Calculated properties

| Crystal | Space group | Functional | Result | experiment |
|---|---|---|---|---|
| AcRh2In2 | P4/nmm | DFT-r2SCAN | density 9.62 g/cm³; energy above competing phases 18 meV/atom; cohesive energy 4.49 eV/atom; states at Fermi level 0.46 per eV per atom | - |
| Th3B2N3 | Cmmm | DFT-r2SCAN | density 10.88 g/cm³; energy above competing phases 21 meV/atom; cohesive energy 6.97 eV/atom; states at Fermi level 0.32 per eV per atom | - |
| Bi3InS6 | P21/m | rev-vdW-DF2 | density 6.32 g/cm³; energy above competing phases 38 meV/atom | - |
| Rb2HgSnTe4 | I-42m | r²SCAN+rVV10 | density 5.80 g/cm³; energy above competing phases -28 meV/atom; cohesive energy 2.69 eV/atom | - |
| Ag8Hg3PtGe4Te8S8 | C2 | DFT-r2SCAN | density 6.28 g/cm³; energy above competing phases 97 meV/atom; cohesive energy 2.90 eV/atom; states at Fermi level 0.07 per eV per atom | - |
| TiV3 | Immm | DFT-r2SCAN | density 5.61 g/cm³; energy above competing phases 18 meV/atom; cohesive energy 4.67 eV/atom; states at Fermi level 0.99 per eV per atom | - |
| LaPd2P2 | I4/mmm | DFT-r2SCAN | density 7.79 g/cm³; energy above competing phases 17 meV/atom; cohesive energy 4.87 eV/atom; states at Fermi level 0.29 per eV per atom | - |
| LiBi3S5 | C2/m | DFT-r2SCAN | density 6.00 g/cm³; energy above competing phases -2 meV/atom; cohesive energy 3.18 eV/atom | - |
| Sr3N2 | Ia-3 | r²SCAN+rVV10 | density 4.25 g/cm³; energy above competing phases 14 meV/atom; cohesive energy 3.80 eV/atom | - |
| HfIrSi | Pnma | DFT-r2SCAN | density 14.07 g/cm³; energy above competing phases -116 meV/atom; cohesive energy 7.21 eV/atom; states at Fermi level 0.58 per eV per atom | - |
| beta-NaFeO2-type LiGaSe2 | - | r²SCAN+rVV10 | density 4.22 g/cm³; energy above competing phases -73 meV/atom; cohesive energy 3.55 eV/atom | density 4.24 g/cm³ (single crystal, calculated from X-ray cell) |
| Li4CoH5 | I4/m | DFT-r2SCAN | density 2.06 g/cm³; energy above competing phases 28 meV/atom; cohesive energy 2.65 eV/atom | - |
| K2MgSnTe4 | I-42m | r²SCAN+rVV10 | density 4.50 g/cm³; energy above competing phases -26 meV/atom; cohesive energy 3.06 eV/atom | - |
| Sr2CaUO6 | P21/c | DFT-r2SCAN | density 5.98 g/cm³; energy above competing phases -18 meV/atom; cohesive energy 6.21 eV/atom | - |
| Nb3S2 | I4/mmm | r²SCAN+D4 | density 6.49 g/cm³; energy above competing phases 70 meV/atom; states at Fermi level 0.37 per eV per atom | - |
| W2B | Cmcm | DFT-r2SCAN | density 17.12 g/cm³; energy above competing phases 26 meV/atom; cohesive energy 7.61 eV/atom; states at Fermi level 0.36 per eV per atom | W2B (tetragonal, I4/mcm): density 17.09 g/cm³ (theoretical (X-ray) density) |
| Dy3Rh2Ga9 | Immm | DFT-r2SCAN | density 8.96 g/cm³; energy above competing phases 22 meV/atom; states at Fermi level 0.30 per eV per atom | - |
| V2Mn4Al3 | I4/mmm | DFT-r2SCAN | density 5.38 g/cm³; energy above competing phases 86 meV/atom; cohesive energy 3.93 eV/atom; states at Fermi level 0.50 per eV per atom | - |
| Ba2Zr6BCl17 | I4/m | r²SCAN+rVV10 | density 3.71 g/cm³; energy above competing phases -24 meV/atom; cohesive energy 4.97 eV/atom | - |
| LaPtAl3 | I4mm | DFT-r2SCAN | density 6.75 g/cm³; energy above competing phases -17 meV/atom; cohesive energy 5.00 eV/atom; states at Fermi level 0.48 per eV per atom | - |
| BaSb2O6 | P-31m | DFT-r2SCAN | density 5.54 g/cm³; energy above competing phases -156 meV/atom; cohesive energy 4.73 eV/atom | - |
| Ti3GeN2 | P63/mmc | DFT-r2SCAN | density 5.83 g/cm³; energy above competing phases 22 meV/atom; cohesive energy 6.09 eV/atom; states at Fermi level 0.42 per eV per atom | - |
| CuAl2O4 | Fd-3m | DFT-r2SCAN | density 4.57 g/cm³; energy above competing phases 74 meV/atom; cohesive energy 5.72 eV/atom | density 4.6 g/cm³ (spinel, X-ray density) |
| Y2Cu2In | P4/mbm | DFT-r2SCAN | density 6.61 g/cm³; energy above competing phases -24 meV/atom; cohesive energy 4.12 eV/atom; states at Fermi level 0.80 per eV per atom | - |
| Ni2SbTe2 | P63/mmc | rVV10 | density 7.42 g/cm³; energy above competing phases -23 meV/atom; states at Fermi level 0.56 per eV per atom | - |
| Sr3ZnSn2 | Pnma | DFT-r2SCAN | density 4.62 g/cm³; energy above competing phases 34 meV/atom; cohesive energy 2.88 eV/atom; states at Fermi level 0.37 per eV per atom | - |
| La31Bi | Pm-3m | DFT-r2SCAN | density 6.45 g/cm³; cohesive energy 3.93 eV/atom; states at Fermi level 1.72 per eV per atom | - |
| Y4Mg3Rh2 | P2/m | DFT-r2SCAN | density 4.70 g/cm³; energy above competing phases 21 meV/atom; cohesive energy 4.07 eV/atom; states at Fermi level 0.75 per eV per atom | - |
| RaCa2O3 | P-3m1 | DFT-r2SCAN | density 5.89 g/cm³; energy above competing phases 131 meV/atom; cohesive energy 5.22 eV/atom | - |
| SrSbO2Cl | Cmcm | r²SCAN+rVV10 | density 4.99 g/cm³; energy above competing phases -63 meV/atom; cohesive energy 4.71 eV/atom | - |
| Y16Zr15GeO56 | R-3m | DFT-r2SCAN | density 5.45 g/cm³; energy above competing phases 53 meV/atom; cohesive energy 7.28 eV/atom | - |
| Lu2Be2SiO7 | P-421m | r²SCAN+rVV10 | density 6.97 g/cm³; energy above competing phases -9 meV/atom; cohesive energy 6.94 eV/atom | - |